Calculated properties

GeTe2 (space group Fdd2), -1.5% biaxial strain in the (001) plane by PBEsol -> mean atomic volume 35 Å³/atom
Sn₂Ga₂Mg₄CaSr (space group Amm2, #38) by HSE12 -> calculated VBM–CBM gap 0.0 eV
ZrAu₃NaTe₄ (space group P4̄3m, #215) by HSE06 (remark: doubtful: it includes the strain energy of another functional's geometry) -> enthalpy of formation -0.6 eV atom⁻¹
MgCa (space group Pm3̄m, #221) by BLYP -> mean atomic volume 32 Å³/atom
IrNiCu (space group I4mm) by r²SCAN -> lattice parameter along the a axis 2.624 Å, c-axis length 10.63 Å, density 14.27 g/cm3, average nearest-neighbor distance ⟨dNN⟩ 2.523 Å, shortest Cu nearest-neighbour distance 2.518 Å, distance from Cu to its farthest first-shell neighbor 2.649 Å
ordered AgTe₀.₂₅S₁.₇₅ (space group P1, #1), biaxially strained by +1.2% in the (001) plane by r²SCAN (remark: without LO-TO splitting) -> highest optical phonon frequency at Γ 437 cm^-1
GaInAsP (space group I2₁2₁2₁, #24) by PBEsol -> enthalpy of formation -0.3 eV atom⁻¹
Pd₂NiO₄ (space group Cmmm, #65) by GAM -> mean atomic volume 12 Å³/atom